compound	space group	method	remark	result	experiment
CaCdClF3	R3m	r2SCAN	-	density 4.15 g/cm³; energy above competing phases 42 meV/atom; cohesive energy 4.23 eV/atom	-
CoTiAs2O6	I-42d	r2SCAN+U	-	formation energy -1.91 eV per atom	-
La2Pt2Sb	P4/mbm	r2SCAN	-	net magnetic moment 0.00 μB per atom	-
Y2PdSi3	P6/mmm	r2SCAN	-	shear modulus 70 GPa; Young's modulus 173 GPa	-
Lu13Pd6	Im-3	r2SCAN	-	largest atomic moment 0.50 μB; magnetisation 0.07 T; size of the spin polarisation at Fermi level 19 %; lead of parallel spins over the best other order 55 meV per magnetic atom	-
Na2Ca2ThO5	C2/m	HSE06	-	calculated least direct gap 5.34 eV	-
Ni5O4(SO4)2	C2/m	r2SCAN+U	the magnetic order is undecided	largest atomic moment 1.68 μB; magnetisation 0.00 T; lead of parallel spins over the best other order -14 meV per magnetic atom	-
KMn2Sb2	I4/mmm	r2SCAN	-	net magnetic moment 0.00 μB per atom	-
Mn2Ni3Si3	P63/mcm	r2SCAN	the magnetic order is undecided	net magnetic moment 0.93 μB per atom	-
Ge2Sb2Te5 (GST-225)	P3m1	r2SCAN+rVV10	-	volume 30.2 Å³ per atom	-
NbReO6	P4	r2SCAN+U	-	density 5.59 g/cm³; energy above competing phases 7 meV/atom	-
Ta4W3	I4/mmm	PBEsol	-	mean linear thermal expansion at 300 K in the full quasi-harmonic approximation by PBEsol 5.8 10⁻⁶/K; share of the positive part of the expansion at 300 K that modes with a negative Grüneisen parameter cancel, by PBEsol 0.0 %	-
Zr3Ta5V16	P-43m	r2SCAN	the magnetic order is undecided	largest atomic moment 0.18 μB; magnetisation 0.12 T; size of the spin polarisation at Fermi level 8 %; lead of parallel spins over the best other order 1 meV per magnetic atom	-
RbFeF3	P4/mmm	r2SCAN+rVV10	-	density 4.62 g/cm³; energy above competing phases 8 meV/atom; cohesive energy 4.40 eV/atom	-
Na3As-type rubidium antimonide	-	PBE	-	density 3.09 g/cm³; energy above competing phases -56 meV/atom; cohesive energy 1.62 eV/atom	Rb3Sb (cubic): density = 3.64 g/cm³ (X-ray density)
Tm2S3 (thulium sesquisulfide)	P-1	HSE06	4f levels left out	calculated least direct gap 3.23 eV	-